DFT results

At the r²SCAN level, MoMn₂Se₄ (P1) shows a volume of 22.1 Å³ per atom.